DFT results

Within r²SCAN+D3(BJ), the Fr2TlAlF6(110) surface (Fm-3m) (slab thickness = 6.4 Å) is found to have a surface energy of 0.34 J/m2.

The (100) facet of FeSO4 (iron(II) sulphate) (Pmn21) (slab thickness = 8.9 Å) was studied in SevenNet-l3i5 (machine-learned potential) (remark: not the ground state), where its surface energy equals 0.30 J/m2.

the ScHf4Zn5(110) surface (P4/mmm) (slab thickness = 9.2 Å) was studied in r²SCAN+SOC (remark: doubtful: it includes the strain energy of another functional's geometry), where its surface energy equals 1.82 J/m2.

Within HSE06, the CoNi3(10-10) surface (R-3m) (slab thickness = 4.2 Å) (remark: doubtful: it includes the strain energy of another functional's geometry) is found to have a surface energy of 1.68 J/m2.

The (11-20) surface of NaIBr2 (P63/mmc) (11.5 Å film) was studied in LDA (remark: doubtful: it includes the strain energy of another functional's geometry), where its surface energy equals 0.19 J/m2.

the β-molybdenum monoboride(100) surface (slab thickness = 6.3 Å) was studied in r²SCAN+SOC (remark: doubtful: it includes the strain energy of another functional's geometry), where its surface energy equals 3.88 J/m2.

the Ta3MoAs3P(010) surface (Cm) (slab thickness = 8.4 Å) was studied in PBEsol, where its surface energy equals 2.59 J/m2.

The (001) surface of Mg2BN2Br (C2/c) (12.2 Å film) was studied in r2SCAN, where its surface energy equals 0.58 J/m2.